Simulation summary

tetragonal Fe$_{4}$CoAs$_{4}$ (I4/m) was studied in MACE-MPA-0 (machine-learned potential) (remark: without LO-TO splitting), where its ω$_{max}$(Γ) equals 226 cm-1. MgIn2GaSn2 (Ibam) was studied in PET-OMat-S (machine-learned potential) (remark: without LO-TO splitting), where its ω$_{max}$(Γ) equals 214 cm-1. tetragonal TiCo$_{2}$Sn (P4/mmm) (+1% biaxial strain in the (001) plane) was studied in PBEsol (remark: without LO-TO splitting), where its ω$_{max}$(Γ) equals 275 cm-1. tetragonal LaIr$_{2}$Sn$_{2}$ (I4/mmm) was studied in PBEsol (remark: without LO-TO splitting), where its ω$_{max}$(Γ) equals 226 cm-1. monoclinic SrZrBiSbO$_{8}$ (Cm) was studied in SevenNet-0 (machine-learned potential) (remark: without LO-TO splitting), where its ω$_{max}$(Γ) equals 692 cm-1. trigonal PbCdSnS$_{3}$ (P3m1) was studied in PET-OMAD-S (machine-learned potential) (remark: without LO-TO splitting), where its ω$_{max}$(Γ) equals 258 cm-1. Within MACE-MPA-0 (machine-learned potential), monoclinic ordered Sn$_{0.25}$Ge$_{0.25}$Si$_{0.5}$O$_{2}$ (Pm) (remark: without LO-TO splitting) is found to have an ω$_{max}$(Γ) of 855 cm-1. TiAg2Pt (P4/mmm) was studied in PET-OMat-S (machine-learned potential) (remark: without LO-TO splitting), where its ω$_{max}$(Γ) equals 194 cm-1. cubic Sr$_{2}$CuSb (Fm-3m) was studied in WC (remark: without LO-TO splitting), where its ω$_{max}$(Γ) equals 121 cm-1. Ba2I3Br (P-3m1) was studied in PBEsol (remark: without LO-TO splitting), where its ω$_{max}$(Γ) equals 119 cm-1. Within PBEsol, tetragonal Zr$_{4}$MoIr$_{3}$ (I4/mmm) (remark: without LO-TO splitting) is found to have an ω$_{max}$(Γ) of 271 cm-1. Within MACE-MPA-0 (machine-learned potential), RhNiAgTi3 (Amm2) (remark: without LO-TO splitting) is found to have an ω$_{max}$(Γ) of 248 cm-1. Within MACE-MPA-0 (machine-learned potential), tetragonal MgCu$_{2}$TiO$_{4}$ (I-4) (remark: without LO-TO splitting) is found to have an ω$_{max}$(Γ) of 665 cm-1. cubic ErOs$_{2}$ (Fd-3m) was studied in PET-OMat-S (machine-learned potential) (remark: without LO-TO splitting), where its ω$_{max}$(Γ) equals 219 cm-1. Within PBEsol, tetragonal AgSc$_{2}$AsSe$_{2}$ (I-4m2) (remark: without LO-TO splitting) is found to have an ω$_{max}$(Γ) of 269 cm-1. hexagonal ScLiO$_{2}$ (P6$_{3}$/mmc) was studied in PBEsol (remark: without LO-TO splitting), where its ω$_{max}$(Γ) equals 921 cm-1. Within PBEsol, hexagonal NbCo$_{3}$B$_{2}$ (P6/mmm) (remark: without LO-TO splitting) is found to have an ω$_{max}$(Γ) of 746 cm-1. tetragonal CdSb$_{2}$ (I4$_{1}$22) was studied in LDA (remark: without LO-TO splitting), where its ω$_{max}$(Γ) equals 177 cm-1. Within r2SCAN+D3(BJ), triclinic CH$_{3}$N$_{3}$O$_{2}$Se (P-1) (remark: without LO-TO splitting) is found to have an ω$_{max}$(Γ) of 3182 cm-1. Within MACE-MPA-0 (machine-learned potential), trigonal Co$_{5}$RhPt$_{2}$ (P3m1) (remark: without LO-TO splitting) is found to have an ω$_{max}$(Γ) of 259 cm-1. trigonal WGeSi$_{2}$O$_{8}$ (P3) was studied in PET-OMAD-S (machine-learned potential) (remark: without LO-TO splitting), where its ω$_{max}$(Γ) equals 1079 cm-1. Within PBEsol, orthorhombic ordered Hf$_{0.25}$Zr$_{0.5}$Ti$_{0.25}$O$_{2}$ (C222) (-3% biaxial strain in the (010) plane) (remark: without LO-TO splitting) is found to have an ω$_{max}$(Γ) of 854 cm-1. Within PET-MAD-S 1.6 (machine-learned potential), BeMg4Te5 (I-4) (remark: without LO-TO splitting) is found to have an ω$_{max}$(Γ) of 397 cm-1. Within PET-OMAD-S (machine-learned potential), tetragonal Pd$_{5}$SnGa (P4/mmm) (remark: without LO-TO splitting) is found to have an ω$_{max}$(Γ) of 244 cm-1. CuCo2Al3 (I4/mmm) was studied in HSE06 (remark: without LO-TO splitting), where its ω$_{max}$(Γ) equals 385 cm-1. tetragonal CSi$_{7}$ (P-4m2) was studied in SevenNet-0 (machine-learned potential) (remark: without LO-TO splitting), where its ω$_{max}$(Γ) equals 585 cm-1. rhombohedral Ir$_{3}$InB (R-3m) was studied in MACE-MPA-0 (machine-learned potential) (remark: without LO-TO splitting), where its ω$_{max}$(Γ) equals 544 cm-1. rhombohedral VCoSi (R-3m) was studied in SevenNet-l3i5 (machine-learned potential) (remark: without LO-TO splitting), where its ω$_{max}$(Γ) equals 355 cm-1. monoclinic Sr$_{3}$RhC$_{3}$P$_{2}$N (Pm) was studied in PBEsol (remark: without LO-TO splitting), where its ω$_{max}$(Γ) equals 1780 cm-1. rhombohedral NiCr$_{2}$TiO$_{6}$ (R3) was studied in PET-OMat-S (machine-learned potential) (remark: without LO-TO splitting), where its ω$_{max}$(Γ) equals 664 cm-1. orthorhombic BaSmGe$_{2}$ (Cmcm) was studied in PET-OMat-S (machine-learned potential) (remark: without LO-TO splitting), where its ω$_{max}$(Γ) equals 184 cm-1. monoclinic Co$_{3}$Cu$_{2}$Ni (C2/m) was studied in SevenNet-0 (machine-learned potential) (remark: without LO-TO splitting), where its ω$_{max}$(Γ) equals 266 cm-1.